First-principles data

| compound | symmetry | case | theory | remark | result |
|---|---|---|---|---|---|
| ZrRu2Sn intermetallic | Fm-3m | aluminum on the tin site, sublattice concentration 1/8 | hybrid DFT (HSE06) | - | substitutional energy -0.40 eV |
| CHf2Sn | R3m | (11-20) slab, 9.9 Å thick film | HSEsol | - | WF 3.62 eV |
| IrSbTe | P2_13 | - | TASK | - | hole effective mass (harmonic mean over directions) 0.271 m0 |
| Hg7STe6 | I-4m2 | neutral missing mercury atom (site 1 of 4), 28-atom simulation cell | r2SCAN+rVV10 | doubtful: the moment doesn't fit the electron count, so bands are partly filled on this k-mesh | calculated energy gap between occupied and unoccupied states 0.000 eV |
| MgTaRh2 intermetallic | P4/mmm | tungsten on the tantalum site, sublattice concentration 1/8 | DFT (r2SCAN) | - | substitutional energy 0.57 eV |
| Au3Cu2 | I4/mmm | - | DFT-PBEsol | - | DOS within ~0.2 eV of EF 0.313 states/eV per atom |
| Pt5AgSi (platinum silver silicide) | P4/mmm | arsenic on the silicon site, sublattice concentration 1/4 | rMS-RPBEl | doubtful: it includes the strain energy of another functional's geometry | substitutional energy 1.36 eV |
| ordered Mg0.25Cd0.75Se0.25Te0.75 | P3m1 | neutral fluorine interstitial defect, 32-atom supercell, elemental reference states | r2SCAN+SOC | doubtful: it includes the strain energy of another functional's geometry | E_f -2.93 eV |
| Cd6HgSe7 (cadmium mercury selenide) | R3m | zinc on the cadmium site (site 4 of 6), sublattice concentration 1/18 | DFT-PBEsol | doubtful: it relaxed to a cell whose proportions differ from the given one's by over 8% | substitutional energy -0.11 eV |
| KNaZnSe2 | C2/c | - | DFT (LDA) | - | effective mass of electrons 0.20 m0 |
| OsRuAl4 intermetallic | Pmc2_1 | - | hybrid DFT (HSE06) | - | calculated band gap 0.00 eV |
| ordered ZnSi0.25Ge0.75O3 | R3 | - | MACE-MPA-0 (machine-learned potential) | - | transverse sound velocity vt of the polycrystalline aggregate 4.085 km/s; Debye temperature from elastic wave velocities 636.5 K |
| Pd6AgBi intermetallic | P4/mmm | - | DFT-PBEsol | - | DOS within ~0.4 eV of EF 0.784 states/eV per atom |
| CaPd12Sn3 intermetallic | P4/mmm | - | MACE-MPA-0 (machine-learned potential) | - | stiffness matrix element C44 63.26 GPa; Hill-averaged Poisson ratio 0.331 |
| TiV2Mo intermetallic | F-43m | (110) slab, 4.3 Å thick film | hybrid DFT (HSE06) | doubtful: it includes the strain energy of another functional's geometry | surface energy σ 2.41 J/m2 |
| Pt2NiSi4 (platinum nickel silicide) | R-3m | (10-11) slab, 9.7 Å thick film | DFT-PBEsol | - | surface energy σ 1.25 J/m2 |